First-principles data

otherwise hydrogen-covered silicon (110) face, band of the Si-N stretch of NH2 bonded to Si (mixed with the motion of the slab's own bonds; one mode per cell) at the reacting site after the step NH3(g) → NH2* + H* (at two bonded surface atoms (bare Si and bare Si)), simulation cell of 1.3 nm² by r²SCAN+rVV10 (remark: the product may have lower forms) → mean length of the stretching bonds 1.730 Å, Cartesian force constant between the bond's two atoms (along the bond) 21.3 eV/Å², share of the named motion in the band 80 %